First-principles data

## orthorhombic Ir2Te2Y7 in Imm2, #44, +1% (010) biaxial strain
PET-OMAD-S (machine-learned potential) results
energy difference ΔE with respect to the unstrained lattice: 1.617 meV atom⁻¹
mean in-plane stress σ_∥ (positive = tensile): 0.983 GPa

## AgLa2O3H in Immm
SevenNet-l3i5 (machine-learned potential) results
formation energy: -1.9 eV atom⁻¹

## tetragonal CTe2 in P42/mnm, #136
r²SCAN+D4 results
formation energy: 1.1 eV atom⁻¹

## orthorhombic C3Ti2Zr in Immm, #71
optB88-vdW results
DOS within ~0.2 eV of E_F: 0.153 states/eV per atom

## orthorhombic CuIr2Zr3 in Cmmm, #65
vdW-DF3-opt2 results
DOS within ~0.2 eV of E_F: 0.675 states/eV per atom

## tetragonal GeSe in I4/mmm, #139
r²SCAN+rVV10 results
reflectance R at λ = 589 nm: 62.51 %
n(589 nm): 4.635
absorption index k at 589 nm: 4.207
n(193 nm): 0.930
absorption index k at 193 nm: 1.478
expt.: GeSe (Pnma): refractive index = 4.25 (at 589 nm)

## cubic As4Zr3 in I-43d, #220
DFT (PBEsol) results
DOS within ~0.4 eV of E_F: 0.264 states/eV per atom

## monoclinic HS2Sb in C2/m, #12
r²SCAN+D3(BJ) results
volume per atom: 21 A^3/atom

## monoclinic Ag2CO3
sX-LDA results
theoretical direct band gap: 2.744 eV

## TiPtAl2 in P4/mmm
M06-SX results
DOS within ~0.2 eV of E_F: 0.236 states/eV per atom
average v_F: 6.773 10⁵ m/s

## orthorhombic AuHg3Sr2 in Imm2, #44
WC results
volume per atom: 26 A^3/atom

## Li2AgF3 in P-3m1, at 1.5 GPa
DFT (PBEsol) results
onset of the high-absorption region (α ≥ 10/μm): 3.704 eV
reflectance R at λ = 589 nm: 9.645 %
n(589 nm): 1.901
absorption index k at 589 nm: 0.000
n(193 nm): 1.298
absorption index k at 193 nm: 0.616